First-principles data

LaAg5Cl8 (I-4); r²SCAN; mean Bader charge (Ag) 0.63 e; mean Bader charge (La) 2.12 e; mean Bader charge (Cl) -0.66 e
monoclinic Br2PuS2 (C2/m); r²SCAN+rVV10; mean Bader charge (Pu) 1.96 e; mean Bader charge (S) -0.39 e; mean Bader charge (Br) -0.59 e
Ca3EuTi4O12 (Pm); r²SCAN; mean Bader charge (Ca) 1.61 e; mean Bader charge (Eu) 1.79 e; mean Bader charge (Ti) 2.31 e; mean Bader charge (O) -1.32 e
tetragonal InO8P2Sc (I-4m2); r²SCAN; mean Bader charge (Sc) 2.21 e; mean Bader charge (In) 2.17 e; mean Bader charge (P) 3.88 e; mean Bader charge (O) -1.52 e